Within r²SCAN+rVV10, a substrate-free HfO2 film 8 cation layers thick, cut parallel to the (001) plane of the non-polar Pbcn crystal (indexed on a 4.9 × 5.7 × 5.2 Å cell, bare) (remark: this method missed its lab check) is found to have a cation layer 1–2 spacing change vs. bulk (layer 1 at surface, avg. of both sides) of -1.5 %, a cation layer 2–3 spacing change vs. bulk (layer 1 at surface, avg. of both sides) of 1.0 %, a cation layer 3–4 spacing change vs. bulk (layer 1 at surface, avg. of both sides) of -0.4 % and a cation layer 4–5 spacing change vs. bulk (layer 1 at surface, avg. of both sides) of 0.4 %.
a free-standing α-Al2O3(10-10) slab (corundum, R-3c) with 12 cation layers (indexed on a 4.8 × 4.8 × 13.0 Å cell, bare) was studied in r²SCAN+rVV10 (remark: this method missed its lab check), where its cation layer 1–2 spacing change vs. bulk (layer 1 at surface, avg. of both sides) equals 0.2 %, its cation layer 2–3 spacing change vs. bulk (layer 1 at surface, avg. of both sides) equals 7.1 %, its cation layer 3–4 spacing change vs. bulk (layer 1 at surface, avg. of both sides) equals -3.4 %, its cation layer 4–5 spacing change vs. bulk (layer 1 at surface, avg. of both sides) equals 2.4 %, its cation layer 5–6 spacing change vs. bulk (layer 1 at surface, avg. of both sides) equals -1.2 % and its cation layer 6–7 spacing change vs. bulk (layer 1 at surface, avg. of both sides) equals 0.9 %.
Within r²SCAN+rVV10, a freestanding Hf0.5Zr0.5O2 membrane with (001) faces and 6 cation layers, derived from the tetragonal P42/nmc polymorph (indexed on a 3.6 × 3.6 × 5.2 Å cell, Hf and Zr in alternate planes, in-plane lattice relaxed, with areas as cut, bare) (remark: this method missed its lab check; the film left that phase as it relaxed, and what it became depends on the search) is found to have a cation layer 1–2 spacing change vs. bulk (layer 1 at surface, avg. of both sides) of -5.2 %, a cation layer 2–3 spacing change vs. bulk (layer 1 at surface, avg. of both sides) of 5.8 % and a cation layer 3–4 spacing change vs. bulk (layer 1 at surface, avg. of both sides) of -5.6 %.
Within r²SCAN+rVV10, the 5-cation-layer free-standing (111) slab of cubic P-43m ZrO2 (with 4 H2O taken up on each face per 45 Å² cell) (remark: not checked against measurements; the film left that phase as it relaxed, and what it became depends on the search; some molecules are loosely bound and turn easily; sensitive to the arrangement of H) is found to have a relative change in interlayer spacing from the bulk value for cation layers 1 and 2 (layer 1 at the face with the higher vacuum level) of 2.6 %, a relative change in interlayer spacing from the bulk value for cation layers 2 and 3 (layer 1 at the face with the higher vacuum level) of 1.7 %, a relative change in interlayer spacing from the bulk value for cation layers 3 and 4 (layer 1 at the face with the higher vacuum level) of 1.6 % and a relative change in interlayer spacing from the bulk value for cation layers 4 and 5 (layer 1 at the face with the higher vacuum level) of 2.4 %.
Within r²SCAN+rVV10, a freestanding (001)-oriented rutile TiO2 (P42/mnm) film 10 cation layers thick (2×2 cell, with 8 H2O taken up on each face per 84 Å² cell) (remark: not checked against measurements) is found to have a cation layer 1–2 spacing change vs. bulk (layer 1 at surface, avg. of both sides) of -3.4 %, a cation layer 2–3 spacing change vs. bulk (layer 1 at surface, avg. of both sides) of 3.4 %, a cation layer 3–4 spacing change vs. bulk (layer 1 at surface, avg. of both sides) of -2.7 %, a cation layer 4–5 spacing change vs. bulk (layer 1 at surface, avg. of both sides) of 2.7 % and a cation layer 5–6 spacing change vs. bulk (layer 1 at surface, avg. of both sides) of -2.5 %.
Within r²SCAN+rVV10, a free-standing (101) film of 3 cation layers cut from rutile (P42/mnm) GeO2 (bare) (remark: this method missed its lab check; it may have no barrier to the lower form; only metastable) is found to have a cation layer 1–2 spacing change vs. bulk (layer 1 at surface, avg. of both sides) of 0.9 %.
a free-standing (0001) film of 9 cation layers cut from layered hexagonal (P63/mmc) AlN (indexed on a 3.3 × 3.3 × 4.1 Å cell, bare) was studied in r²SCAN+rVV10 (remark: this method missed its lab check), where its cation layer 1–2 spacing change vs. bulk (layer 1 at surface, avg. of both sides) equals -2.9 %, its cation layer 2–3 spacing change vs. bulk (layer 1 at surface, avg. of both sides) equals 0.6 %, its cation layer 3–4 spacing change vs. bulk (layer 1 at surface, avg. of both sides) equals -0.1 % and its cation layer 4–5 spacing change vs. bulk (layer 1 at surface, avg. of both sides) equals 0.0 %.